When nickel (Fm-3m) is calculated with derived from the RPA on the volume (on r2SCAN's orbitals), the density (RPA) is 8.92 g cm⁻³. When it is measured, the density is 8.9 g/cm³ (fcc, 298 K). We ran derived from the RPA on the volume (on r2SCAN's orbitals) on PuNi3-type ThFe3 (R-3m) and found that its density (RPA) is 9.92 g cm⁻³. We ran derived from the RPA on the volume (on r2SCAN's orbitals) on SrSi7N10 (Pc) and found that its density (RPA) is 3.298 g cm⁻³. When corundum-type Mg₄Ta₂O₉ is calculated with derived from the RPA on the volume (on r2SCAN's orbitals), the density (RPA) is 6.21 g cm⁻³. When HfTaC₂ (R-3m) is calculated with derived from the RPA on the volume (on r2SCAN's orbitals), the density (RPA) is 13.72 g cm⁻³. As measured, Ta0.5Hf0.5C (alloy, rock salt, Fm-3m) has a density of 13.6 g/cm³ (X-ray diffraction). When AlAsO₄·H₂O (P-1) is calculated with derived from the RPA on the volume (on r2SCAN's orbitals), the density (RPA) is 3.696 g cm⁻³. We ran derived from the RPA on the volume (on r2SCAN's orbitals) on phase Egg (AlSiO₃(OH)) and found that its density (RPA) is 3.636 g cm⁻³. In the lab, it shows a density of 3.84 g/cm³ (phase Egg). We ran derived from the RPA on the volume (on r2SCAN's orbitals) on FeB-type LaSi (Pnma) and found that its density (RPA) is 5.46 g cm⁻³. Measurements on it find a density of 5.43 g/cm³ (X-ray). We ran derived from the RPA on the volume (on r2SCAN's orbitals) on CeTiGe (I4/mmm) and found that its density (RPA) is 6.39 g cm⁻³. When Ba₂ZnO₃ (C2/c) is calculated with derived from the RPA on the volume (on r2SCAN's orbitals), the density (RPA) is 6.17 g cm⁻³. When AgCdAlTe3 (C2221) is calculated with derived from the RPA on the volume (on r2SCAN's orbitals), the density (RPA) is 5.49 g cm⁻³. We ran derived from the RPA on the volume (on r2SCAN's orbitals) on suolunite (Ca₂Si₂O₅(OH)₂·H₂O) and found that its density (RPA) is 2.692 g cm⁻³. As measured, it has a density of 2.683 g/cm³ (suolunite). When FeCo₄Al (C2/m) is calculated with derived from the RPA on the volume (on r2SCAN's orbitals), the density (RPA) is 7.57 g cm⁻³. When ThGeTe (I4/mmm) is calculated with derived from the RPA on the volume (on r2SCAN's orbitals), the density (RPA) is 8.93 g cm⁻³. As measured, ThGeTe (tetragonal) has a density of 8.97 g/cm³ (powder, X-ray density). When Co₃Al (Fm-3m) is calculated with derived from the RPA on the volume (on r2SCAN's orbitals), the density (RPA) is 7.32 g cm⁻³. We ran derived from the RPA on the volume (on r2SCAN's orbitals) on Sr(OH)2·H2O (Pmc21) and found that its density (RPA) is 3.092 g cm⁻³.